r²SCAN+rVV10 run on (11-20)-oriented Zn5TeSe4 surface (R3m) finished: γ_surf = 0.48 J m⁻²
r²SCAN+rVV10 run on (001)-oriented Y4SbTe3 surface (I4/mmm) finished: γ_surf = 0.59 J m⁻²
r2SCAN run on (110)-oriented IrAu8 surface (I4/mmm) finished: γ_surf = 1.09 J m⁻²
r2SCAN run on (20-1)-oriented LiCaFeN2 surface (C2/m) finished: γ_surf = 0.66 J m⁻²